First-principles data

non-crystalline Ga-Zn oxide of metal composition Ga:Zn = 2:1, O atom (bonded to 2 Ga and 1 Zn; 3.50 Å from the defect) at an O vacancy with one H 3.5 Å away (charge -1; as H on metal; the missing O was bonded to 2 Ga and 1 Zn; the metals nearest to the vacant site are Ga at 1.3 Å, Ga at 1.8 Å, Zn at 2.1 Å, Ga at 3.2 Å and Ga at 3.5 Å); HSE06 on r2SCAN geometries (remark: such values missed their lab check; a learned potential made the glass; metals trap two of the electrons); ¹⁷O quadrupole coupling C_Q (eQV_zz/h): 3.16 MHz